DFT results

Within transition-state theory on ωB97M-V//r2SCAN+rVV10, the reaction O-SiH(NMe2)2* → O-SiH(NMeCH2)* + HNMe2 (hydrogen transfer between ligands; following O-H* + SiH(NMe2)3 → O-SiH(NMe2)2* + HNMe2; the grafted Si is bonded to one O of the surface) on amorphous SiO2 with 4.1 OH per nm² (1.45 nm² cell) (remark: not checked against measurements; one patch of a glass that a learned potential made; the products lie above the transition state) is found to have a lg(k/s⁻¹) at 100 °C of -21.1, a lg(k/s⁻¹) at 200 °C of -13.8, a lg(k/s⁻¹) at 300 °C of -9.1 and a lg(k/s⁻¹) at 400 °C of -5.7.
Within transition-state theory on RPBE//r2SCAN+rVV10, the reaction GeH2(g) → GeH2* (addition to dangling bonds; the Ge atom bridges the two sites) at neighbouring atoms of two dimers in one row (bare Si and bare Si) on clean Si(001)-2×1 (2.36 nm² cell) (remark: r2SCAN+rVV10 missed its lab check on barriers; a barrierless path may exist; a lower path may exist; a state with two lone dangling bonds may have a lower, spin-polarized form) is found to have a log k (base 10, s⁻¹) referenced to the adsorbed state, T = 400 °C of 6.5, a log k (base 10, s⁻¹) referenced to the adsorbed state, T = 600 °C of 7.9, a log k (base 10, s⁻¹) referenced to the adsorbed state, T = 800 °C of 8.8 and a log k (base 10, s⁻¹) referenced to the adsorbed state, T = 1000 °C of 9.5.